Computed values

- NaCl (Fm-3m), tensile loading in the [111] direction, uniaxial stress state: DFT (r2SCAN) ε_trans along [1-10] at ε_axial = +15% -2.9 %, ε_trans along [1-10] at ε_axial = +17.5% -3.1 %, ε_trans along [1-10] at ε_axial = +20% -3.3 %
- near-interface V_P-O defect in an Al₂O₃/In-terminated InP(001) stack, 2.0 Å deep in InP, from interface 1 at its cation-terminated top (001) face bordering Al₂O₃: hybrid DFT (HSE06) (remark: one site in one model) integrated spin density in charge state +1 0.00 μB, d(O–In), shortest bond of the O atom, q = +1 2.051 angstrom, net atomic charge on the O atom from IAO population analysis, charge state +1 -0.82 e
- wurtzite Zn₀.₆₇Mg₀.₃₃O with 4.17% Sr on the cation sublattice, no applied stress, one quasirandom Zn₃₀Mg₁₆Sr₂O₄₈ supercell, single-domain homogeneous reversal by way of the h-BN-type structure: DFT (LDA) (remark: not checked against measurements) ferroelectric switching barrier 63.1 meV per formula unit, energy difference between the reversed and initial states at fixed dopant positions 0.8 meV per formula unit, half of the polarisation reversal 2P_s along the c-axis 81.8 μC/cm²
- transfer of one nitrogen atom from HCN* to the surface, leaving CH*, on Al/Co-terminated CoAl(110) at an initial coverage of 14.3 Al* per nm², cell cross-section 0.91 nm^2: RPBE//rev-vdW-DF2 (remark: the surface itself rearranges) ETS − E(separately adsorbed products) 2.34 eV
- reactant-side complex (gas-phase ligand exchange, ReF₆ + Al(C₂H₅)₃ → Re(C₂H₅)F₅ + Al(C₂H₅)₂F), S = 1/2: ωB97M-V//ωB97X-D3(BJ) (remark: not checked against measurements; strong spin-orbit coupling is left out) H − H(separated reactants) at 298 K -21.4 kJ mol⁻¹
- bare rutile GeO2(110), ordered monolayer of the alcohol C10H5F17O (R-OH → RO* + H*, R = 1H,1H,2H,2H-perfluorodecyl, H* on a surface anion), 2.8 molecules per nm², 1 per cell: rev-vdW-DF2 (remark: this kind of calculation missed its lab check; sensitive to the slab's thickness; such tilts were far too large) angle between the chain axis and the surface normal 47 degrees
- bare Al(111), ordered monolayer of the phosphonic acid C10H6F17O3P (R-PO(OH)2 → RPO3* + H2, R = 1H,1H,2H,2H-perfluorodecyl), 2.9 molecules per nm², 1 per cell: rev-vdW-DF2 (remark: not checked against measurements) φ (uncoated substrate) 4.24 eV
- 4 TiF₄ (g) + 6 SiH₂Cl₂ (g) → TiSi₂ (s) + 3 TiCl₄ (g) + 4 SiF₄ (g) + 6 H₂ (g): r²SCAN+rVV10//rev-vdW-DF2 (remark: this method missed its lab check, putting depositions too far uphill) ΔE_elec of reaction -5.56 eV, free energy change of the reaction at 200 °C, 1 bar of each gas -6.37 eV, free energy change of the reaction at 300 °C, 1 bar of each gas -6.50 eV, free energy change of the reaction at 400 °C, 1 bar of each gas -6.66 eV